Calculated properties

K2ThSnSe4 (space group P2/m) | DFT (r2SCAN) | lattice constant a 7.616 Å | lattice constant b 4.365 Å | lattice constant c 7.933 Å | density 4.931 g/cm³ | mean distance to the nearest neighbour 3.034 Å | β of the conventional cell 108.0 °